crystal, space group, system, functional, result
La9Ga4, "I4/m, no. 87", "(110)-oriented surface, thickness t = 8.6 Å", r²SCAN, average nearest-neighbor distance 3.105 angstrom; vertical distance between the film's topmost and bottommost nuclei 7.734 angstrom; minimum interatomic distance 3.022 angstrom
Ni2AuSn2, P3m1, "(11-20) surface, 6.4 Å film", HSE, calculated electronic band gap 0.00 eV